According to PBEsol, Zr2SnS2Se4 (space group P3m1) has a calculated minimum direct energy gap of 0.887 eV.

At the r2SCAN+rVV10 level, HfTi4S10 (space group C2/m) (+1.6% biaxial strain in the (001) plane) shows a lattice parameter a of 21.66 Å, a b of 3.519 Å, a c of 8.227 Å, a calculated density of 3.751 g/cm³, a mean nearest-neighbour (NN) spacing of 2.426 Å and a shortest S–X distance (X in the first shell) of 2.398 Å.